We ran ωB97X-D3(BJ) on the vapor-phase conversion of GeH4 and TiCl4 into GeH3Cl and TiHCl3 by exchange of ligands and found that its Ge-H distance (reacting bond in the first reactant) is 1.53 Å, its Ge-H Mayer bond order (reacting bond in the first reactant) is 0.96, its Hirshfeld charge on the Ge in the first reactant is 0.24 e, its Ti-Cl distance (reacting bond in the second reactant) is 2.16 Å, its Ti-Cl Mayer bond order (reacting bond in the second reactant) is 1.20 and its Hirshfeld charge on the Ti in the second reactant is 0.42 e.